According to r2SCAN+rVV10, a surface Ti atom (bonded to 5 N, and to O of the adsorbate; 0.1 Å above the adsorbate-free surface's top heavy atom; one of 2 alike) beside the adsorbed product of the step MoO2Cl* → MoO2* + Cl* (earlier: MoO2Cl2 dissociates at its bond to Cl) on bare TiN(100) (coverage 0.86 per nm²) (remark: the product may have lower forms) has a shortest Ti–N bond of 2.01 Å, a longest Ti-N bond distance of 2.26 Å and a r(Ti_surf–O_ads) of 1.99 Å.